First-principles data

We ran DD-r2SCAN on B_{C}–B_{Si} in 4H-silicon carbide (minimum-energy configuration at every charge state) (remark: not checked against measurements) and found that its Ω_rel at q = 0 is 0.2 Å3, its dE_f/dε for biaxial strain in the (001) plane, tension positive, q = 0 is 5 meV/%, its minimum ∂E_form/∂ε over orientations, uniaxial tension along [100] with lateral relaxation, charge state 0 is -7 meV/% and its rate of change of the formation energy with uniaxial-stress tensile strain along [100], q = 0, highest value over orientations is 6 meV/%. When Be on Ni's site in NiSi2 [Fm-3m] is calculated with RPBE (remark: not checked against measurements), the relaxation volume is 1.0 Å3, the formation energy sensitivity to equibiaxial tensile strain in the (001) plane, ∂E_form/∂ε is -5 meV/% and the dE_f/dε (uniaxial stress ∥ [100], tensile ε > 0) is -1 meV/%.